DFT results

[r²SCAN+rVV10//rev-vdW-DF2] cyclo[C(CH(CH₃)₂)CH(O)CHC(CH₃)CHCH] adsorbate on the (0001) surface of ruthenium (remark: the same calculation in rev-vdW-DF2 missed its lab check): formation energy taking CH₄(g), H₂O(g) and H₂(g) as reference states = 7.44 eV
[ωB97X-D3(BJ)] gaseous Nb(SH)2⁺, triplet, cation of: bis(sulfanyl)niobium: energy of zero-point vibrations = 0.480 eV, lowest harmonic wavenumber ν̃_min = 63 cm^-1, maximum harmonic vibrational wavenumber = 2706 cm^-1
[HSE] monoclinic hafnium oxide, interstitial oxygen, charge +1, spin 1/2, about C1 symmetry, nucleus: O with 3 Hf at 2.05 to 2.13 Å and 1 O at 2.30 Å, 2.3 Å from the atom with the most spin: p-orbital spin population in the atom's PAW sphere = 0.087 electrons
[RPBE//rev-vdW-DF2] AlH(CH₃)₂Br/Al₃Ta(110) (Al-terminated) (remark: the same calculation in rev-vdW-DF2 missed its lab check): formation energy relative to Al(s), HBr(g), CH₄(g) and H₂(g) = -0.54 eV
[r²SCAN + dilute-defect thermodynamics] RhSi (rhodium silicide) (space group Pnma), 0.2 at.% Si-rich (remark: this method missed its lab check on diffusion in compounds; a lower path may exist): Q_eff (E_f + Em) for diffusion via Rh vacancies, ∥ a, 300 °C = 3.33 eV, total effective activation energy Qa for diffusion parallel to the a axis by the Rh antisite/vacancy defect pair at 300 °C, sum of formation and migration terms = 10.85 eV, total effective activation energy Qa for diffusion parallel to the a axis by the Si antisite/vacancy defect pair at 300 °C, sum of formation and migration terms = 2.94 eV, total effective activation energy along a for diffusion by vacancy pairs (divacancies) at 300 °C, formation plus migration = 4.99 eV, Ea,eff(Rh_i, ∥a, 300 °C), formation plus migration = 6.80 eV, Ea,eff(Si_i, ∥a, 300 °C), formation plus migration = 2.88 eV
[optB88-vdW//r²SCAN+rVV10] a-TiO₂ (4.1 OH/nm²), reaction O-[C5H13O2Si]* + Hf(NMe2)4 → O-Hf(NMe2)3* + [C5H13O2Si]NMe2 (Hf(NMe2)4 = tetrakis(dimethylamido)hafnium) at a full inhibitor layer of trimethoxy(propyl)silane (bound by Si(nPr)(OMe)3 + H* → SiC5H13O2* + CH4O; 2.0 per nm²), slab cell with a surface area of 1.46 nm² (remark: not checked against measurements; from a constrained structure, not a true saddle; one patch of a glass that a learned potential made): saddle-point energy relative to the isolated reactants = -0.29 eV, ETS − EIS, with the adsorbed state as initial state (IS) = 0.94 eV
[r²SCAN + defect scattering theory] Ru₂Al₃ (space group I4/mmm), off-center F on the Al site, Al (2a) site (remark: not checked against measurements): direction-averaged residual resistivity per atomic percent in the dilute limit = 65.6 μΩ cm per at.%, specific residual resistivity along the a axis (dilute limit) = 40.7 μΩ cm per at.%, Δρ0,c per at.% in the dilute limit = 116 μΩ cm per at.%
[LAK on r²SCAN geometries] amorphous In-Ga-Zn oxide (In:Ga:Zn = 2:1:3), O atom (bonded to 2 Ga and 2 Zn; to 1 Ga and 2 Zn without the defect; 3.84 Å from the defect) at interstitial H (charge +1; as a hydroxyl; nearest metals Zn at 2.3 Å, Zn at 2.4 Å, Ga at 2.5 Å, In at 2.9 Å and In at 2.9 Å) (remark: such values missed their lab check; a learned potential made the glass): ¹⁷O quadrupolar coupling constant C_Q = 3.26 MHz
[r²SCAN+rVV10] lutetium- and tantalum-codoped HfO₂, space group Pbcn (No. 60), cation-site fractions 3.12% Lu and 3.12% Ta, zero stress, one Hf₃₀LuTaO₆₄ special quasirandom structure (SQS): Lu effective coordination number = 5.9, mean bond length at Lu sites = 2.185 Å, Hf effective coordination number = 5.8, mean bond length at Hf sites = 2.080 Å, Ta effective coordination number = 5.8, mean bond length at Ta sites = 1.989 Å
[ωB97M-V with measured sublimation enthalpies and rev-vdW-DF2's formation energy of the solid] reaction 3 Al(CH3)3(g) + NiCl2(g) → NiAl(s) + 2 Al(CH3)2Cl(g) + 5 CH3(g) (remark: this method missed its lab check): change in enthalpy on reaction, ΔH, at 298 K = 3.82 eV
[ωB97X-D3(BJ)] transition state for formation of MoO₂(SiCl₃)Br and HBr from MoO₂Br₂ and SiHCl₃ by homogeneous vapor-phase silylation, singlet-state reaction: length of the Mo-Br bond being cleaved = 2.74 Å, Mayer bond order of the breaking Mo–Br bond = 0.53, length of the H-Si bond being cleaved = 2.01 Å, Mayer bond order of the breaking H–Si bond = 0.12, r(Mo–Si) for the bond being formed = 2.66 Å, BO_Mayer(Mo–Si) of the forming bond = 0.71
[transition-state theory on HSE06-D3(BJ)//r²SCAN+rVV10] chlorine-passivated silicon (111) surface, reaction SiH4(g) + Cl* → H* + SiH3Cl(g) (exchange with a surface group; the two bonds swap partners) at a surface Si atom, lateral cell area of 1.15 nm² (remark: not checked against measurements): decadic logarithm of the rate per available site in 1/s, from the gas phase over the barrier, at 1 Torr and 400 °C = -12.1, decadic logarithm of the rate per available site in 1/s, from the gas phase over the barrier, at 1 Torr and 600 °C = -8.8, decadic logarithm of the rate per available site in 1/s, from the gas phase over the barrier, at 1 Torr and 800 °C = -6.6, decadic logarithm of the rate per available site in 1/s, from the gas phase over the barrier, at 1 Torr and 1000 °C = -5.1